magnesium cyanamide (space group P6₃/mmc) by r2SCAN meta-GGA (remark: without LO-TO splitting) => highest optical phonon frequency at Γ 2316 cm⁻¹
ordered Sn₀.₅Ge₀.₂₅Si₀.₂₅ (space group C2), +2.4% uniaxial strain parallel to [100] by PET-OMat-S (machine-learned potential) => frequency of the lowest Γ-point optical mode (negative values denote imaginary frequencies) 55.46 cm⁻¹